{"formula": "amorphous SiO2 with 4.1 OH per nm²", "case": "reaction [C11H19O2]* + Mo(CO)6 → [C11H19O2]Mo(CO)5* + CO at a full inhibitor layer of 2,2,6,6-tetramethyl-3,5-heptanedione (enol) (bound by Hthd + OH* → C11H19O2* + H2O; 1.4 per nm²), 1.45 nm² cell, gas at 10 Pa", "xc": "transition-state theory on optB88-vdW//r2SCAN+rVV10", "remark": "not checked against measurements; an unconfirmed saddle; one patch of a glass that a learned potential made; the reference layer relaxed to a lower form; the slab has a lower form; with estimated vibrations", "log10 of the rate constant of the reaction from the adsorbed state in s⁻¹ (250 °C)": -7.5}